Calculated properties

G0W0 from r2SCAN + r2SCAN relaxation energies gives the Cu_i defect in α-quartz SiO2 (P3221, no. 154) (remark: a lower state may be missing; less sure for a partly filled d or f shell; the host's gap may be too narrow; not converged with the cell's size; not checked against measurements) a transition level (+1/-1) above E_v of 7.40 eV.